Simulation summary

Q: What does r²SCAN give for Ga2La3Si4 (C2/m, no. 12)?
A: The states at the Fermi level is 0.46 per eV per atom.

Q: What does r²SCAN give for Ti11Rh4Zn9 (Cmmm)?
A: The states at the Fermi level is 0.51 per eV per atom.

Q: What does r²SCAN give for Al5ZnTi6 (Cmmm, no. 65)?
A: The states at the Fermi level is 0.46 per eV per atom.

Task: estimate the r²SCAN+rVV10 result for Ba2MnInTe5 (Cmc21).
Answer: states at the Fermi level 0.26 per eV per atom

Task: estimate the r²SCAN result for In9Zn3Sr (C2/m, no. 12).
Answer: states at the Fermi level 0.38 per eV per atom

Q: What does r²SCAN give for Sn3V4Zr2C3 (C2/c, no. 15)?
A: The states at the Fermi level is 0.56 per eV per atom.

Task: estimate the r²SCAN result for Pt3Rh8 (C2/m, no. 12).
Answer: states at the Fermi level 1.37 per eV per atom

Q: What does r²SCAN give for Au4GaSnSb2 (I4/mmm)?
A: The states at the Fermi level is 0.40 per eV per atom.